DFT-r2SCAN gives an interstitial S atom (Sᵢ) in Ru in P6₃/mmc, No. 194 (H₂S and H₂ partial pressures of 1 bar each, compound formation neglected) (remark: not checked against measurements; the small cell strains the interstitial, raising its energy) a log10 of the sulfur solubility (atoms per host atom) at 100 °C of -59.4, a log10 of the sulfur solubility (atoms per host atom) at 400 °C of -34.3 and a log10 of the sulfur solubility (atoms per host atom) at 800 °C of -22.6.

PBEsol on rescaled RPBE geometries predicts that S bound to a monovacancy in Ni in Fm-3m, No. 225 (ferromagnetic host with equilibrated vacancies, in 1 bar H₂S + 1 bar H₂, compound phases excluded) (remark: not checked against measurements; beyond the dilute limit, so only a formal value) has a log10 of the sulfur solubility (atoms per host atom) at 800 °C of -1.5.